Simulation summary

HSE06 on r2SCAN geometries predicts that an O atom (bonded to 4 In; 3.88 Å from the defect) at an O vacancy holding two H (charge 0; as two H on metals; the missing O was bonded to 3 In; nearest metals In at 2.1 Å, In at 2.2 Å, In at 2.2 Å, In at 3.0 Å and In at 3.4 Å) in amorphous indium gallium zinc oxide with an atomic ratio of In:Ga:Zn = 4:1:1 (remark: such values missed their lab check; a learned potential made the glass) has an oxygen-17 quadrupolar coupling C_Q of 2.41 MHz.